Computed values

r2SCAN on HSE06 geometries predicts that W substituting for Ge (W_Ge) in tetragonal GeO2 (charge +1, spin 1/2, about D2h symmetry) has a total spin population on the Ge atoms of 0.08 electrons, a total spin population on the O atoms of 0.19 electrons and a total spin population on the W atoms of 0.73 electrons.
PBEsol on HSE06 geometries predicts that Ge on Zr's site next to Hf on Zr's site in monoclinic ZrO2 [P21/c] (charge +1, spin 1/2, about C1 symmetry) has a total spin population on the Ge atoms of 0.00 electrons, a total spin population on the Hf atoms of -0.01 electrons, a total spin population on the O atoms of 1.03 electrons and a total spin population on the Zr atoms of -0.01 electrons.
r2SCAN on HSE06 geometries predicts that a S-vacancy complex (S_Ge–Vac_Ge) in Ge (S = 1/2 center of roughly Cs symmetry in charge state +1, lattice constants from experiment) (remark: probably depends on the cell's size; sensitive to the k-mesh) has a total spin population on the Ge atoms of 0.99 electrons and a total spin population on the S atoms of 0.01 electrons.
PBEsol on HSE06 geometries gives Ni substituting for Si (Ni_Si) in zinc blende Si0.5Ge0.5 (ordered alloy, near-C3v defect with charge q = -2 and electron spin S = 1) (remark: not a gapped ground state in this method) a total spin population on the Ge atoms of 0.80 electrons, a total spin population on the Ni atoms of 0.87 electrons and a total spin population on the Si atoms of 0.32 electrons.